Computed values

| Crystal | Symmetry | System | Theory | Result |
|---|---|---|---|---|
| Ga₆Fe₆Sc | Immm | u: 5.6, double counting: fixed, bands: pbesol, kelvin: 600 | PBEsol+DMFT at 600 K with U = 5.6 eV and a fixed double counting, paramagnetic | paramagnetic DMFT band gap 0.0 eV; largest dynamically screened local magnetic moment along a single axis in the paramagnetic phase (DMFT) 1.47 μ_B; largest DMFT instantaneous on-site magnetic moment (z component) 2.17 μ_B |
| CuSbSe | Pnma | (011) surface | r²SCAN+rVV10 | specific surface energy 0.52 J/m^2 |
| Al₂Sr₂SiO₇ | P2₁ | - | r²SCAN | volume 13.5 A^3/atom |
| GaPSe2S2 | P21/c | start: r²SCAN | derived from DFT (r²SCAN) | band gap of the r2SCAN starting point for G0W0 2.24 eV |
| Si2C2H3Cl5 | P-1 | - | diffusion Monte Carlo on cohesion (with LDA's fixed nodes, against r²SCAN) | diffusion Monte Carlo correction to the cohesive energy 0.05 eV atom⁻¹ |
| Ruddlesden–Popper Ti₃Sr₄O₁₀ | - | - | r²SCAN | ΔHf -3.43 eV atom⁻¹ |
| Zr₄C₃N | R3̄m | (011̄8) surface plane | r²SCAN | work function φ 3.27 eV |
| InZnAsSe | P4̄m2 | start: HSE06 | G0W0 from HSE06 with spin-orbit coupling | classification margin from one-shot GW 1.16 eV; E_inv (G0W0, negative for inverted bands) 1.16 eV |
| Sr₂SnO₈H₈ | P2₁/c | - | HSE06 | calculated band-gap energy 5.85 eV |
| Cs₂Te₅ | Cmcm | - | r²SCAN+rVV10 | ΔHf -0.69 eV atom⁻¹ |
| ScLiSe₂ | Fd3̄m | - | r²SCAN+rVV10 | net magnetic moment μ 0.00 Bohr magnetons per atom |
| BeY₂O₄ | Pnma | - | HSE06 | calculated direct band gap 5.80 eV; calculated band gap including spin-orbit coupling 5.80 eV; density 4.59 g/cc; energy above the lowest-energy combination of other phases 27 meV atom⁻¹ |